Simulation summary

Compound, Space group, Method, Bulk modulus K [GPa]
Au4Ag3CdIn, "Cm, no. 8", GGA-PBEsol, 129
SrCa2PdAl3Ge2, "Amm2, no. 38", r²SCAN, 66
CaLa4Ag5, "P4/mmm, no. 123", PET-MAD-S 1.6 (machine-learned potential), 47
InSnBr3, "R-3, no. 148", MACE-MPA-0 (machine-learned potential), 10